Simulation summary

a-In–Ga–Zn–O with cation ratio In:Ga:Zn = 1:1:4, O atom (bonded to 1 Ga and 3 Zn at 1.97 to 2.05 Å), non-defective cell, melt-quench realization 2 | HSE06 on r2SCAN geometries (remark: such values missed their lab check; a learned potential made the glass) | oxygen-17 quadrupolar coupling C_Q -2.20 MHz
Si–H oxidation reaction between SiH3-H and H2O2 in water, one-step oxidation, [etchant] = 1 M, 3 extra explicit H2O | ωB97M-V/SMD//B3LYP-D4 (remark: this method missed its lab check) | in vacuo electronic energy contribution to the free energy of activation at 25 °C 79.5 kJ mol⁻¹ | implicit-solvent correction to the activation free energy at 25 °C 23.3 kJ mol⁻¹ | zero-point vibrational energy (ZPVE) contribution to the Gibbs energy of activation at 25 °C 0.1 kJ mol⁻¹ | thermal enthalpy contribution to ΔG‡ at 25 °C -0.9 kJ mol⁻¹ | entropy correction (-TΔS) to the Gibbs activation energy at 25 °C 39.4 kJ mol⁻¹
C14 ReBe2, r²SCAN geometry | LAK | ρλ along the a axis at constant λ 11.0 ×10⁻¹⁶ Ω m² | resistivity–mean free path product for transport along c, constant-λ approximation 7.48 ×10⁻¹⁶ Ω m² | ρλ product (constant mean free path, from the direction-averaged conductivity) 9.48 ×10⁻¹⁶ Ω m²
aqueous cleavage of the Ge-O bond of GeH(GeH3)2-OH (a cluster model of germanium) by F⁻, associative attack at 1 molar etchant, with 3 more water molecules included explicitly | ωB97M-V/SMD//B3LYP-D4 (remark: this method missed its lab check; in ωB97M-V/SMD it lies below a neighboring minimum, so is no barrier from that side) | TS2 free energy referenced to the free reactants (H-transfer step, T = 25 °C) 72.4 kJ mol⁻¹